r²SCAN predicts that monoclinic niobium diarsenide (NbAs2) [No. 12] ((100) biaxial strain, ε = +1.5%) has a longest As bond length in the first coordination shell of 3.049 Å and a (100) out-of-plane strain of -0.808 %.
r²SCAN predicts that orthorhombic Al3AsSb2 [No. 44] (under 4.5 GPa) has a longest As bond length in the first coordination shell of 2.457 Å and a relative volume variation of -6.182 %.